Relaxed structures from a DFT study of these cases:
- an O vacancy with added 2 F near the interface of SiO2 on the polar faces of 4H-SiC
- an O vacancy near the interface of SiO2 on the polar faces of 4H-SiC

They can include metastable forms and reference structures, such as a clean host or a free molecule. Learned potentials proposed many of the starting structures, and made any amorphous part.

A periodic cell (C91F2H8O62Si120), relaxed in r2SCAN:
283
Lattice="11.0972 0 0 -0.4268 11.089 0 -0.8096 0.6209 25.9901" pbc="T T T"
C 4.069 4.637 0.51
C 4.941 1.634 0.625
C 3.172 7.626 0.625
C 7.964 1.044 0.726
C 1.89 2.383 0.748
C 0.972 5.305 0.724
C 6.16 6.865 0.696
C 8.276 9.034 0.685
C 2.321 10.561 0.747
C 10.855 0.114 0.75
C 10.016 3.054 0.776
C 7.036 3.892 0.774
C 9.181 6.068 0.813
C 0.183 8.29 0.795
C 5.309 9.815 0.767
Si 3.632 2.896 1.222
Si 2.756 5.853 1.167
Si 6.599 2.176 1.339
Si 5.743 5.132 1.294
Si 7.854 7.326 1.344
Si 4.879 8.086 1.326
Si 1.896 8.819 1.335
Si 7.036 10.323 1.261
Si 4.038 11.043 1.345
Si 1.462 0.662 1.368
Si 0.608 3.58 1.374
Si 8.739 4.318 1.387
Si -0.226 6.587 1.431
Si 9.983 9.502 1.364
Si 9.636 1.366 1.484
C 2.749 5.84 3.121
C 6.593 2.147 3.227
C 3.62 2.893 3.153
C 5.729 5.109 3.193
C 7.874 7.318 3.228
C 4.877 8.07 3.21
C 1.903 8.802 3.224
C 9.998 9.518 3.248
C 7.032 10.309 3.183
C 4.035 11.033 3.228
C 1.467 0.665 3.25
C 9.601 1.384 3.32
C 0.618 3.605 3.254
C 8.734 4.352 3.259
C -0.224 6.569 3.284
Si 3.184 1.173 3.847
Si 5.308 3.382 3.836
Si 2.34 4.12 3.814
Si 4.447 6.338 3.818
Si 1.494 7.068 3.845
Si 6.589 8.568 3.831
Si 6.169 0.425 3.852
Si 0.208 1.891 3.912
Si 8.296 2.628 3.883
Si 10.444 4.839 3.886
Si 7.437 5.592 3.85
Si 9.579 7.802 3.882
Si 3.604 9.304 3.857
Si 0.616 10.022 3.872
Si 8.724 10.747 3.89
C 6.165 0.409 5.747
C 5.308 3.373 5.738
C 2.338 4.117 5.728
C 7.438 5.589 5.742
C 4.449 6.336 5.724
C 1.488 7.066 5.742
C 6.585 8.558 5.732
C 3.179 1.164 5.753
C 0.195 1.889 5.788
C 8.292 2.623 5.765
C 10.438 4.841 5.765
C 9.579 7.8 5.766
C 3.602 9.297 5.753
C 0.616 10.022 5.768
C 8.719 10.747 5.772
Si 1.476 0.66 6.398
Si 9.573 1.387 6.383
Si 6.58 2.129 6.374
Si 3.607 2.884 6.382
Si 0.634 3.62 6.377
Si 8.722 4.353 6.37
Si 5.724 5.103 6.358
Si 2.757 5.836 6.378
Si -0.222 6.57 6.369
Si 7.859 7.32 6.361
Si 4.878 8.059 6.368
Si 1.902 8.79 6.385
Si 10.004 9.524 6.395
Si 7.009 10.27 6.392
Si 4.031 11.018 6.386
C 8.722 4.347 8.248
C 5.718 5.101 8.242
C -0.222 6.571 8.246
C 7.853 7.323 8.238
C 1.47 0.659 8.289
C 9.568 1.381 8.256
C 6.573 2.116 8.258
C 3.605 2.875 8.283
C 0.635 3.618 8.257
C 2.75 5.831 8.277
C 4.877 8.054 8.265
C 1.899 8.786 8.277
C 10.002 9.525 8.28
C 7.005 10.27 8.285
C 4.027 11.01 8.284
Si 6.983 3.847 8.839
Si 9.152 6.103 8.829
Si 7.865 0.907 8.917
Si 4.874 1.641 8.939
Si 1.9 2.39 8.923
Si 10.03 3.096 8.852
Si 4.024 4.598 8.917
Si 1.043 5.335 8.911
Si 6.154 6.82 8.89
Si 3.179 7.554 8.917
Si 0.189 8.29 8.901
Si 8.286 9.036 8.906
Si 5.3 9.773 8.923
Si 2.323 10.512 8.915
Si -0.674 11.255 8.908
C 10.037 3.081 10.715
C 6.971 3.834 10.691
C 9.148 6.105 10.679
C 7.864 0.908 10.831
C 1.893 2.394 10.829
C 4.024 4.595 10.826
C 1.038 5.328 10.823
C 6.152 6.815 10.789
C 3.18 7.551 10.825
C 0.181 8.28 10.792
C 8.28 9.033 10.803
C 5.297 9.769 10.83
C 2.315 10.509 10.804
C -0.683 11.259 10.801
C 4.867 1.636 10.871
Si 8.718 4.34 11.111
Si 1.457 0.658 11.409
Si 5.757 5.077 11.396
Si -0.272 6.546 11.402
Si 7.867 7.285 11.396
Si 1.884 8.783 11.423
Si 10 9.526 11.401
Si 9.573 1.411 11.461
Si 6.593 2.149 11.459
Si 3.584 2.886 11.5
Si 0.589 3.606 11.462
Si 2.75 5.827 11.463
Si 4.887 8.044 11.47
Si 7.004 10.267 11.453
Si 4.01 10.983 11.484
C 8.719 4.318 12.835
C 1.458 0.655 13.263
C 5.796 5.06 13.278
C -0.302 6.514 13.303
C 7.881 7.255 13.292
C 1.864 8.776 13.299
C 10.001 9.534 13.271
C 9.566 1.432 13.442
C 6.603 2.158 13.395
C 0.546 3.606 13.42
C 2.764 5.838 13.375
C 4.9 8.034 13.417
C 6.997 10.265 13.351
C 4.003 10.961 13.41
C 3.56 2.902 13.459
Si 7.618 5.422 13.809
Si 8.34 2.865 13.909
Si 10.173 4.775 13.864
Si 4.536 6.276 13.936
Si 1.401 7.054 13.905
Si 9.578 7.791 13.86
Si 0.601 10.022 13.889
Si 8.714 10.752 13.939
Si 6.145 0.418 13.986
Si 3.14 1.128 13.956
Si 0.209 1.849 13.995
Si 5.323 3.389 13.961
Si 6.642 8.506 13.977
Si 3.538 9.195 14.043
Si 2.224 4.173 14.059
C 8.692 4.404 15.158
H 1.232 7.136 15.35
O 9.515 7.901 15.496
O 0.662 10.18 15.536
O 6.008 0.465 15.615
O 2.932 1.011 15.585
O 5.457 3.576 15.598
O 4.778 6.132 15.566
O 6.962 8.538 15.614
O 8.739 10.462 15.562
O 0.404 1.612 15.657
O 1.963 4.442 15.684
O 3.317 8.928 15.669
Si 8.466 8.967 16.143
Si 1.518 0.515 16.227
H 8.675 4.43 16.243
H 9.909 1.559 16.49
Si 5.159 4.87 16.523
O 9.041 1.786 16.861
Si 2.369 5.104 17.119
O 2.407 6.718 17.081
Si 3.052 8.206 17.117
Si 5.911 0.686 17.191
O 3.853 4.545 17.422
F 6.845 1.895 17.595
O 6.281 5.19 17.636
O 8.721 8.945 17.716
O 4.518 1.272 17.786
O 4.51 8.107 17.8
O 1.231 11.449 17.819
O 5.941 10.386 17.885
O 2.076 9.056 18.09
Si 9.192 2.186 18.419
O 1.492 4.599 18.385
O 9.072 3.802 18.578
F -0.43 1.67 18.687
Si 5.512 9.018 18.664
O 8.926 6.501 18.777
Si 1.458 10.285 18.946
Si 8.356 8.005 18.977
O 6.744 8.06 19.066
Si 4.407 2.142 19.172
Si 5.885 4.915 19.223
O 5.382 3.392 19.349
O 2.88 2.588 19.407
Si 8.765 5.074 19.539
O 8.338 1.466 19.621
O 0.027 9.986 19.627
Si 1.852 3.773 19.75
H 4.894 5.86 19.729
O 4.782 9.483 20.013
O 7.247 5.023 20.085
O 2.457 10.625 20.2
O 4.922 1.11 20.298
O 8.98 8.652 20.306
O 0.503 3.15 20.357
Si 4.012 10.715 20.697
O 9.763 4.994 20.805
Si 10.068 9.728 20.824
O 2.444 4.721 20.955
Si 8.677 1.217 21.195
O 9.28 11.054 21.314
Si -0.564 3.71 21.431
O 9.452 2.55 21.731
O 1.039 6.749 21.786
O 7.314 0.948 22.067
O -0.255 9.067 22.083
Si 1.643 5.311 22.244
O 4.511 10.647 22.238
O 0.389 4.306 22.626
Si 0.167 7.685 22.777
Si 5.633 11.548 23.011
O 9.938 6.844 23.22
O 2.534 5.59 23.562
O 5.236 1.605 23.777
O 8.84 4.468 24.089
O 1.11 7.961 24.07
O 4.082 3.715 24.205
O 2.639 1.581 24.348
O 9.767 2.038 24.307
O 5.101 5.99 24.32
O 3.929 8.17 24.267
O 6.663 8.275 24.269
O 2.406 10.121 24.333
O 8.733 10.37 24.326
O 6.211 10.707 24.254
O 0.013 11.252 24.32
Si 9.583 5.893 24.471
Si 3.691 5.193 24.624
Si 4.09 2.213 24.722
Si 5.323 7.52 24.819
Si 2.439 8.566 24.768
Si 7.322 9.692 24.817
Si 1.511 11.324 24.894
Si 9.644 11.631 24.875
Si 8.801 3.13 25.038
O 7.445 2.153 25.317
O -0.1 5.684 25.284
O 8.523 6.758 25.353
H 0.998 3.015 25.643
H 6.259 4.504 25.669
H -0.645 8.861 25.69
H 4.47 10.445 25.663

A periodic cell (C91F2H8O62Si120), relaxed in r2SCAN:
283
Lattice="11.0972 0 0 -0.4268 11.089 0 -0.8096 0.6209 25.9901" pbc="T T T"
C 4.069 4.637 0.51
C 4.942 1.635 0.625
C 3.173 7.626 0.625
C 7.965 1.044 0.726
C 1.891 2.383 0.748
C 0.973 5.305 0.724
C 6.161 6.865 0.696
C 8.276 9.034 0.685
C 2.322 10.561 0.747
C 10.856 0.114 0.75
C 10.017 3.054 0.776
C 7.036 3.892 0.774
C 9.182 6.069 0.813
C 0.184 8.29 0.795
C 5.31 9.816 0.767
Si 3.632 2.896 1.222
Si 2.756 5.853 1.167
Si 6.6 2.176 1.339
Si 5.744 5.132 1.294
Si 7.855 7.327 1.344
Si 4.88 8.086 1.326
Si 1.896 8.819 1.335
Si 7.036 10.323 1.261
Si 4.039 11.044 1.345
Si 1.463 0.662 1.368
Si 0.609 3.58 1.374
Si 8.74 4.318 1.387
Si -0.225 6.587 1.431
Si 9.984 9.502 1.364
Si 9.637 1.366 1.484
C 2.75 5.84 3.121
C 6.593 2.147 3.227
C 3.621 2.893 3.153
C 5.729 5.109 3.192
C 7.874 7.318 3.228
C 4.877 8.07 3.21
C 1.903 8.802 3.224
C 9.998 9.518 3.248
C 7.033 10.309 3.183
C 4.035 11.033 3.228
C 1.468 0.665 3.25
C 9.601 1.385 3.32
C 0.619 3.605 3.254
C 8.735 4.352 3.259
C -0.224 6.569 3.283
Si 3.184 1.173 3.847
Si 5.309 3.382 3.836
Si 2.34 4.12 3.814
Si 4.447 6.338 3.818
Si 1.495 7.068 3.845
Si 6.59 8.568 3.831
Si 6.169 0.425 3.853
Si 0.209 1.891 3.912
Si 8.297 2.628 3.883
Si 10.444 4.839 3.886
Si 7.438 5.592 3.85
Si 9.58 7.802 3.882
Si 3.605 9.304 3.856
Si 0.617 10.022 3.872
Si 8.725 10.747 3.89
C 6.165 0.409 5.747
C 5.308 3.373 5.738
C 2.339 4.117 5.728
C 7.438 5.589 5.742
C 4.449 6.336 5.724
C 1.488 7.066 5.742
C 6.585 8.558 5.732
C 3.18 1.164 5.753
C 0.196 1.889 5.788
C 8.292 2.623 5.765
C 10.438 4.842 5.765
C 9.58 7.8 5.766
C 3.603 9.297 5.753
C 0.616 10.022 5.768
C 8.719 10.747 5.772
Si 1.476 0.66 6.398
Si 9.573 1.387 6.383
Si 6.581 2.129 6.374
Si 3.608 2.884 6.382
Si 0.635 3.62 6.377
Si 8.723 4.353 6.37
Si 5.724 5.103 6.358
Si 2.757 5.836 6.378
Si -0.222 6.57 6.369
Si 7.859 7.32 6.361
Si 4.879 8.059 6.368
Si 1.902 8.79 6.385
Si 10.005 9.524 6.395
Si 7.01 10.27 6.392
Si 4.032 11.018 6.386
C 8.722 4.347 8.248
C 5.718 5.101 8.242
C -0.221 6.571 8.246
C 7.853 7.323 8.238
C 1.471 0.659 8.289
C 9.568 1.381 8.256
C 6.573 2.116 8.258
C 3.605 2.875 8.283
C 0.635 3.618 8.257
C 2.75 5.831 8.277
C 4.878 8.054 8.265
C 1.899 8.786 8.277
C 10.002 9.525 8.28
C 7.006 10.27 8.285
C 4.027 11.011 8.284
Si 6.983 3.847 8.84
Si 9.153 6.103 8.829
Si 7.865 0.907 8.917
Si 4.874 1.641 8.939
Si 1.9 2.39 8.923
Si 10.03 3.096 8.852
Si 4.024 4.598 8.918
Si 1.044 5.335 8.912
Si 6.155 6.82 8.89
Si 3.179 7.554 8.917
Si 0.189 8.29 8.901
Si 8.286 9.036 8.906
Si 5.3 9.773 8.923
Si 2.323 10.512 8.915
Si -0.674 11.255 8.908
C 10.038 3.081 10.715
C 6.971 3.834 10.691
C 9.148 6.105 10.679
C 7.865 0.908 10.831
C 1.893 2.394 10.829
C 4.024 4.595 10.826
C 1.039 5.328 10.823
C 6.152 6.815 10.789
C 3.18 7.551 10.825
C 0.182 8.28 10.792
C 8.281 9.033 10.803
C 5.297 9.769 10.83
C 2.316 10.509 10.804
C -0.683 11.259 10.8
C 4.868 1.636 10.871
Si 8.718 4.34 11.111
Si 1.457 0.659 11.409
Si 5.757 5.077 11.396
Si -0.271 6.546 11.402
Si 7.867 7.285 11.396
Si 1.885 8.783 11.423
Si 10.001 9.526 11.401
Si 9.573 1.411 11.461
Si 6.593 2.149 11.459
Si 3.585 2.886 11.5
Si 0.589 3.606 11.462
Si 2.75 5.827 11.463
Si 4.887 8.044 11.471
Si 7.004 10.267 11.453
Si 4.01 10.983 11.484
C 8.719 4.318 12.835
C 1.458 0.655 13.263
C 5.796 5.06 13.278
C -0.302 6.514 13.303
C 7.882 7.255 13.292
C 1.864 8.776 13.299
C 10.001 9.534 13.271
C 9.566 1.432 13.441
C 6.603 2.158 13.395
C 0.546 3.606 13.42
C 2.764 5.838 13.375
C 4.9 8.034 13.417
C 6.998 10.265 13.351
C 4.003 10.961 13.411
C 3.56 2.902 13.459
Si 7.618 5.422 13.809
Si 8.34 2.865 13.909
Si 10.173 4.775 13.864
Si 4.536 6.276 13.936
Si 1.401 7.054 13.905
Si 9.578 7.791 13.86
Si 0.602 10.022 13.889
Si 8.714 10.752 13.939
Si 6.145 0.418 13.987
Si 3.14 1.129 13.956
Si 0.209 1.849 13.994
Si 5.324 3.389 13.962
Si 6.642 8.506 13.977
Si 3.538 9.195 14.044
Si 2.224 4.173 14.059
C 8.692 4.404 15.158
H 1.231 7.137 15.35
O 9.515 7.901 15.496
O 0.662 10.18 15.536
O 6.01 0.466 15.615
O 2.932 1.011 15.585
O 5.457 3.576 15.598
O 4.777 6.132 15.567
O 6.962 8.538 15.614
O 8.739 10.462 15.562
O 0.403 1.612 15.656
O 1.963 4.442 15.684
O 3.317 8.927 15.669
Si 8.466 8.967 16.143
Si 1.518 0.515 16.227
H 8.675 4.43 16.243
H 9.906 1.56 16.488
Si 5.158 4.87 16.524
O 9.039 1.787 16.86
Si 2.368 5.103 17.119
O 2.405 6.718 17.081
Si 3.051 8.205 17.117
Si 5.91 0.685 17.192
O 3.853 4.546 17.423
F 6.844 1.893 17.6
O 6.281 5.189 17.636
O 8.72 8.945 17.716
O 4.516 1.274 17.783
O 4.509 8.104 17.801
O 1.231 11.448 17.819
O 5.936 10.385 17.886
O 2.076 9.056 18.09
Si 9.192 2.187 18.418
O 1.492 4.598 18.385
O 9.071 3.803 18.578
F -0.428 1.673 18.682
Si 5.509 9.016 18.665
O 8.926 6.502 18.779
Si 1.457 10.285 18.947
Si 8.355 8.006 18.977
O 6.743 8.059 19.066
Si 4.407 2.142 19.171
Si 5.885 4.915 19.224
O 5.381 3.393 19.35
O 2.88 2.587 19.408
Si 8.765 5.075 19.54
O 8.341 1.466 19.621
O 0.026 9.987 19.627
Si 1.852 3.772 19.75
H 4.895 5.86 19.73
O 4.779 9.48 20.014
O 7.247 5.022 20.086
O 2.456 10.625 20.2
O 4.923 1.108 20.294
O 8.979 8.654 20.307
O 0.503 3.149 20.358
Si 4.012 10.714 20.697
O 9.763 4.994 20.805
Si 10.068 9.728 20.824
O 2.444 4.721 20.954
Si 8.678 1.218 21.196
O 9.282 11.055 21.316
Si -0.564 3.71 21.432
O 9.452 2.551 21.732
O 1.04 6.749 21.785
O 7.314 0.948 22.066
O -0.255 9.066 22.083
Si 1.644 5.312 22.243
O 4.51 10.648 22.238
O 0.39 4.307 22.627
Si 0.168 7.685 22.777
Si 5.633 11.548 23.01
O 9.939 6.844 23.22
O 2.536 5.59 23.562
O 5.237 1.606 23.777
O 8.841 4.469 24.089
O 1.111 7.961 24.069
O 4.082 3.715 24.205
O 2.64 1.581 24.348
O 9.768 2.038 24.308
O 5.102 5.99 24.321
O 3.93 8.17 24.267
O 6.664 8.275 24.269
O 2.407 10.121 24.333
O 8.734 10.37 24.326
O 6.211 10.707 24.253
O 0.014 11.252 24.32
Si 9.584 5.893 24.471
Si 3.692 5.193 24.624
Si 4.09 2.213 24.721
Si 5.324 7.52 24.819
Si 2.44 8.566 24.768
Si 7.322 9.693 24.817
Si 1.512 11.324 24.894
Si 9.644 11.631 24.875
Si 8.802 3.13 25.038
O 7.446 2.153 25.317
O -0.099 5.684 25.284
O 8.525 6.759 25.353
H 0.998 3.015 25.643
H 6.26 4.504 25.669
H -0.645 8.861 25.69
H 4.47 10.446 25.663

A periodic cell (C91F2H8O62Si120), relaxed in r2SCAN:
283
Lattice="11.0972 0 0 -0.4268 11.089 0 -0.8096 0.6209 25.9901" pbc="T T T"
C 4.062 4.634 0.502
C 4.934 1.633 0.639
C 3.17 7.623 0.621
C 7.962 1.04 0.729
C 0.972 5.3 0.722
C 6.158 6.862 0.695
C 8.274 9.029 0.688
C 10.851 0.111 0.752
C 1.887 2.38 0.752
C 10.015 3.049 0.777
C 7.033 3.888 0.772
C 9.183 6.065 0.808
C 0.182 8.287 0.795
C 5.305 9.814 0.772
C 2.318 10.558 0.75
Si 3.627 2.896 1.227
Si 2.754 5.851 1.166
Si 6.597 2.173 1.341
Si 5.739 5.128 1.29
Si 7.854 7.321 1.343
Si 4.877 8.083 1.326
Si 1.895 8.816 1.336
Si 7.034 10.32 1.264
Si 1.46 0.659 1.371
Si 0.606 3.577 1.376
Si 8.738 4.315 1.383
Si -0.225 6.583 1.429
Si 9.982 9.498 1.366
Si 4.034 11.04 1.353
Si 9.634 1.363 1.487
C 2.75 5.839 3.122
C 6.594 2.147 3.229
C 3.62 2.894 3.157
C 5.729 5.108 3.191
C 7.875 7.316 3.227
C 4.878 8.069 3.211
C 1.905 8.801 3.225
C 7.034 10.308 3.185
C 4.035 11.032 3.234
C 1.468 0.664 3.253
C 9.602 1.384 3.323
C 0.619 3.605 3.256
C 8.736 4.352 3.257
C -0.222 6.568 3.283
C 9.999 9.518 3.25
Si 5.31 3.382 3.838
Si 2.341 4.121 3.817
Si 7.439 5.591 3.849
Si 4.448 6.337 3.819
Si 1.496 7.068 3.847
Si 6.591 8.567 3.832
Si 6.171 0.425 3.856
Si 3.185 1.174 3.851
Si 0.21 1.891 3.915
Si 8.298 2.628 3.885
Si 10.445 4.84 3.887
Si 9.581 7.801 3.883
Si 3.606 9.302 3.86
Si 0.618 10.022 3.874
Si 8.726 10.747 3.892
C 5.313 3.375 5.74
C 2.343 4.119 5.731
C 7.442 5.591 5.742
C 4.453 6.338 5.726
C 1.492 7.068 5.744
C 6.589 8.56 5.733
C 6.169 0.411 5.75
C 3.184 1.167 5.756
C 0.2 1.892 5.791
C 8.296 2.626 5.767
C 10.442 4.844 5.766
C 9.584 7.802 5.767
C 3.607 9.298 5.756
C 0.621 10.024 5.77
C 8.723 10.749 5.775
Si 1.481 0.663 6.401
Si 9.578 1.39 6.385
Si 6.585 2.132 6.377
Si 3.613 2.887 6.385
Si 0.639 3.623 6.38
Si 8.727 4.356 6.372
Si 5.729 5.106 6.36
Si 2.762 5.838 6.381
Si -0.217 6.573 6.371
Si 7.864 7.322 6.362
Si 4.884 8.061 6.371
Si 1.907 8.792 6.388
Si 10.009 9.526 6.397
Si 7.014 10.272 6.395
Si 4.036 11.02 6.389
C 5.726 5.106 8.245
C -0.214 6.576 8.249
C 7.861 7.327 8.24
C 1.478 0.664 8.292
C 9.576 1.386 8.258
C 6.58 2.121 8.261
C 3.613 2.88 8.286
C 0.643 3.623 8.26
C 8.729 4.352 8.251
C 2.758 5.836 8.28
C 4.886 8.058 8.268
C 1.906 8.791 8.281
C 10.009 9.53 8.283
C 7.012 10.274 8.289
C 4.034 11.014 8.288
Si 6.991 3.852 8.843
Si 9.161 6.109 8.833
Si 7.873 0.912 8.919
Si 4.882 1.644 8.943
Si 1.908 2.396 8.926
Si 10.038 3.102 8.854
Si 4.033 4.604 8.921
Si 1.052 5.341 8.916
Si 6.164 6.825 8.893
Si 3.188 7.559 8.921
Si 0.195 8.295 8.904
Si 8.294 9.041 8.909
Si 5.307 9.778 8.928
Si 2.331 10.517 8.92
Si -0.666 11.261 8.91
C 10.049 3.09 10.716
C 6.982 3.84 10.696
C 9.159 6.113 10.683
C 7.876 0.915 10.831
C 1.906 2.404 10.832
C 4.037 4.604 10.828
C 1.05 5.337 10.83
C 6.166 6.822 10.791
C 3.192 7.559 10.829
C 0.189 8.288 10.795
C 8.292 9.04 10.807
C 5.306 9.775 10.837
C 2.325 10.516 10.811
C -0.671 11.268 10.803
C 4.878 1.639 10.875
Si 8.729 4.348 11.113
Si 1.469 0.669 11.413
Si 5.769 5.086 11.401
Si -0.261 6.555 11.409
Si 7.879 7.293 11.402
Si 1.892 8.788 11.424
Si 10.011 9.537 11.406
Si 9.584 1.42 11.458
Si 6.603 2.153 11.461
Si 3.601 2.895 11.501
Si 0.602 3.615 11.465
Si 2.764 5.836 11.471
Si 4.901 8.048 11.476
Si 7.016 10.274 11.455
Si 4.018 10.987 11.496
C 8.735 4.33 12.838
C 1.471 0.671 13.269
C 5.815 5.072 13.281
C -0.292 6.527 13.313
C 7.897 7.266 13.302
C 1.869 8.78 13.294
C 10.014 9.553 13.277
C 7.015 10.276 13.348
C 9.579 1.448 13.434
C 6.616 2.162 13.397
C 0.563 3.617 13.422
C 2.783 5.848 13.385
C 4.92 8.037 13.421
C 4.009 10.964 13.434
C 3.585 2.915 13.454
Si 7.633 5.43 13.814
Si 8.351 2.871 13.897
Si 10.191 4.785 13.866
Si 1.413 7.06 13.917
Si 9.592 7.811 13.869
Si 0.621 10.036 13.888
Si 8.728 10.776 13.941
Si 6.161 0.42 13.993
Si 3.153 1.152 13.96
Si 0.217 1.864 14.002
Si 5.348 3.403 13.969
Si 4.559 6.282 13.961
Si 6.659 8.521 13.982
Si 3.542 9.175 14.047
Si 2.25 4.178 14.054
C 8.716 4.402 15.162
H 1.239 7.126 15.364
O 9.526 7.955 15.501
O 0.71 10.203 15.532
O 6.079 0.457 15.626
O 2.93 1.105 15.594
O 5.515 3.603 15.596
O 4.818 6.128 15.593
O 6.981 8.58 15.619
O 3.295 8.789 15.635
O 8.744 10.532 15.574
O 0.404 1.633 15.666
O 2.016 4.421 15.679
Si 8.482 9.029 16.149
Si 1.533 0.54 16.229
H 8.697 4.445 16.248
Si 5.201 4.865 16.558
H 10.509 1.736 17.131
Si 2.41 5.066 17.121
O 2.437 6.675 17.117
Si 3.039 8.186 17.139
Si 5.153 11.458 17.138
F 7.735 1.995 17.2
F 3.746 10.709 17.262
O 3.897 4.52 17.45
O 6.296 5.185 17.704
O 8.754 9 17.717
O 5.191 1.797 17.776
O 4.502 8.137 17.831
O 1.213 11.466 17.825
O 6.079 10.382 17.937
O 10.143 1.558 18.013
O 1.974 8.985 18.075
O 1.506 4.504 18.341
Si 8.754 2.238 18.392
O 8.859 3.847 18.538
O 9.03 6.537 18.713
Si 5.565 9.002 18.675
Si 8.405 8.017 18.946
Si 1.462 10.27 18.925
O 6.789 8.009 19.02
Si 4.636 2.293 19.22
O 3.044 2.582 19.33
Si 5.932 5.082 19.324
Si 8.792 5.142 19.509
O 8.165 1.52 19.716
O 5.456 3.582 19.687
Si 1.909 3.672 19.687
H 4.926 6.053 19.739
O 0.047 10.024 19.66
O 4.871 9.468 20.048
O 2.516 10.602 20.137
O 5.008 1.079 20.205
O 0.556 2.971 20.25
O 7.314 5.274 20.151
O 9 8.639 20.298
O 9.885 4.922 20.67
Si 4.058 10.715 20.657
Si 10.071 9.727 20.825
O 2.438 4.664 20.889
Si 8.647 1.213 21.237
Si -0.492 3.619 21.32
O 9.241 11.041 21.288
O 9.49 2.526 21.706
O 1.048 6.717 21.757
O -0.259 9.047 22.084
O 7.32 0.962 22.154
Si 1.658 5.27 22.184
O 4.491 10.695 22.22
O 0.431 4.226 22.53
Si 0.183 7.656 22.755
Si 5.615 11.541 23.044
O 9.959 6.805 23.2
O 2.542 5.548 23.511
O 5.228 1.588 23.826
O 1.13 7.933 24.046
O 8.836 4.462 24.094
O 4.089 3.705 24.215
O 9.767 2.033 24.303
O 5.091 5.987 24.313
O 3.934 8.174 24.264
O 6.673 8.252 24.273
O 2.395 10.116 24.332
O 8.714 10.376 24.323
O 6.174 10.665 24.268
O 0.003 11.239 24.324
O 2.625 1.58 24.359
Si 9.59 5.881 24.467
Si 3.682 5.185 24.607
Si 4.074 2.209 24.744
Si 5.322 7.513 24.817
Si 2.44 8.56 24.762
Si 7.315 9.678 24.822
Si 1.502 11.318 24.898
Si 9.636 11.628 24.877
Si 8.802 3.123 25.038
O 7.45 2.139 25.32
O -0.093 5.67 25.281
O 8.545 6.764 25.349
H 0.996 3.013 25.646
H 6.256 4.497 25.667
H -0.645 8.859 25.69
H 4.465 10.446 25.669
